{"compound": "Y8RuCu2", "space_group": "C2/m", "method": "DFT-PBEsol", "elastic-constant Debye temperature T_D [K]": 232.0}
{"compound": "CaYSn2 intermetallic", "space_group": "P4/mmm", "system": "germanium substituting for tin (Ge(Sn)), 1 in every 16 substituted", "method": "PET-OMat-S (machine-learned potential)", "energy of substitution [eV]": 0.25}
{"compound": "FeRh4 intermetallic", "space_group": "I4/mmm", "system": "(101) slab, 7.9 Å slab", "method": "BEEF-vdW", "remark": "not the ground state; doubtful: it includes the strain energy of another functional's geometry", "E_surf [J m-2]": 2.29}
{"compound": "Pt3In intermetallic", "space_group": "P6_3/mmc", "system": "neutral platinum-on-indium antisite (Pt(In)), calculated in a cell of 24 atoms", "method": "TASK", "mean density of states in a window of roughly ±0.4 eV centred on E_F [states/eV per atom]": 0.853}
{"compound": "Ni2Pd4Ge2Si (010) surface", "space_group": "Amm2", "system": "21.7 Å slab", "method": "N12", "electron work function [eV]": 4.27}
{"compound": "Zn2Sn4Cd2O7N", "space_group": "P1", "system": "widely separated impurity pair", "method": "r²SCAN+rVV10", "remark": "doubtful: the reference from which the result counts may be unsound", "energy change ΔE on forming the pair from isolated defects [eV]": 0.001}
{"compound": "RhPt3Sb8", "space_group": "R-3", "method": "SOGGA", "mean atomic volume [Å³ per atom]": 21.9}
{"compound": "K2SBr6", "space_group": "Fm-3m", "method": "DFT-HSE06", "density [g/cm^3]": 3.452, "mean nearest-neighbour distance [Å]": 2.744, "unit-cell edge length a [Å]": 10.43, "mean nearest-neighbour distance of Br [Å]": 2.474}